When an Al atom occupying a Ni lattice site (AlNi) in tetragonal Zr2Ni2Ag (P4/mbm, No. 127) (site fraction 1/12) is calculated with HSEsol, the density of electronic states g(E) within roughly 0.4 eV on either side of the Fermi level is 0.587 states/eV per atom.